DFT results

With DFT (PBE), we obtain for Li4NiZnSi2 in P-4m2 an atomic volume of 12.6 A^3/atom.
With r2SCAN meta-GGA, we obtain for Fe3CoN in Pm-3m a net magnetic moment μ of 1.98 μB per atom.
Calculations on Cr<sub>2</sub>O<sub>8</sub>RbSrTl in R3m, no. 160 with r2SCAN+rVV10 yield a ρ of 5.04 g/cm³ and a cohesive energy per atom of 4.93 eV/atom.
Calculations on bismuth oxychloride (BiOCl) in Pnma, no. 62 with HSE06 hybrid DFT yield a calculated direct gap E<sub>g</sub>^dir of 4.32 eV. Experimentally, BiOCl (P4/nmm) has a smallest direct gap of 3.5 eV (298 K, optical absorption).
With HSE06 hybrid DFT, we obtain for As<sub>4</sub>CuInSi<sub>4</sub> in P1, no. 1 a formation energy from the elements of -0.11 eV/atom.
With optB86b-vdW, we obtain for Ta2PSe2 in P-3m1 a ρ of 9.07 g/cm³ and a DOS(E<sub>F</sub>) of 0.377 per eV per atom.
Calculations on KNb<sub>2</sub>O<sub>6</sub>Sr in P4/mmm, no. 123 with r2SCAN meta-GGA yield an atomic volume of 12.9 A^3/atom.
With r2SCAN meta-GGA, we obtain for As<sub>2</sub>Pt<sub>2</sub>SrY in P6<sub>3</sub>/mmc, no. 194 a ρ of 9.02 g/cm³, a decomposition energy ΔE<sub>d</sub> (compound minus competing phases) of -9 meV per atom, a cohesive energy per atom of 5.12 eV/atom and a DOS(E<sub>F</sub>) of 0.30 per eV per atom.